Zr8Pb5C6 [P2/m] / r²SCAN / ΔEf: -0.72 eV per atom